1. FeOsRu2Ta12 (space group Cm, #8): r²SCAN mean distance from Fe to its 8 nearest neighbours 2.761 Å, mean distance from Os to its 8 nearest neighbours 2.773 Å
2. Mn5Fe7Co2Ge2 (space group Pm): r²SCAN mean distance from Fe to its 8 nearest neighbours 2.502 Å, mean distance from Mn to its 8 nearest neighbours 2.505 Å
3. FeRuTa6 (space group C2/m, #12): r²SCAN mean distance from Fe to its 8 nearest neighbours 2.748 Å
4. Co3FeTi12 (space group C2/m, #12): r²SCAN mean distance from Fe to its 8 nearest neighbours 2.574 Å, mean distance from Co to its 8 nearest neighbours 2.595 Å